L10 PtZn in P4/mmm, +2% biaxial strain in the (001) plane, other dimensions held by PBE -> lowest ω<sub>opt</sub>(Γ) (< 0 if imaginary) 136.1 cm⁻¹
WSO<sub>6</sub>, isolated sheet by PBEsol -> lowest ω<sub>opt</sub>(Γ) (< 0 if imaginary) -548.1 cm⁻¹
rhombohedral VRu<sub>3</sub>O<sub>6</sub> in R3 by CHGNet 0.3.0 (machine-learned potential) -> lowest ω<sub>opt</sub>(Γ) (< 0 if imaginary) 83.71 cm⁻¹
cubic La<sub>4</sub>SbBi<sub>3</sub> in Pm-3m by PET-MAD-S 1.6 (machine-learned potential) -> lowest ω<sub>opt</sub>(Γ) (< 0 if imaginary) 42.74 cm⁻¹
HfZr4O10 in I4/m, +0.5% biaxial strain in the (100) plane by PBE -> lowest ω<sub>opt</sub>(Γ) (< 0 if imaginary) 95.34 cm⁻¹
rhombohedral AlLi<sub>3</sub>H<sub>6</sub> in R-3 by PBEsol -> lowest ω<sub>opt</sub>(Γ) (< 0 if imaginary) 188.4 cm⁻¹, average ε<sub>∞</sub> 3.982, long-wavelength index of refraction (isotropic average) 1.995, n<sub>e</sub> − n<sub>o</sub> -0.040
hexagonal SiGe in P-6m2, +2.4% biaxial strain in the (10-10) plane by PBE -> lowest ω<sub>opt</sub>(Γ) (< 0 if imaginary) 54.27 cm⁻¹
orthorhombic Ti<sub>2</sub>ZrMoSi<sub>4</sub> in Pmmm by PET-MAD-S 1.6 (machine-learned potential) -> lowest ω<sub>opt</sub>(Γ) (< 0 if imaginary) -144.3 cm⁻¹
YTaO4 in P-4m2 by PBEsol -> lowest ω<sub>opt</sub>(Γ) (< 0 if imaginary) -166.9 cm⁻¹
trigonal GaInScN<sub>3</sub> in P3m1 by PET-OMAD-S (machine-learned potential) -> lowest ω<sub>opt</sub>(Γ) (< 0 if imaginary) 111.7 cm⁻¹
wurtzite InSb, +3.6% uniaxial strain along [11-20] by PET-OMat-S (machine-learned potential) -> lowest ω<sub>opt</sub>(Γ) (< 0 if imaginary) 32.28 cm⁻¹
MgCd3Zn2S6 in P3m1 by PET-OMat-S (machine-learned potential) -> lowest ω<sub>opt</sub>(Γ) (< 0 if imaginary) 29.97 cm⁻¹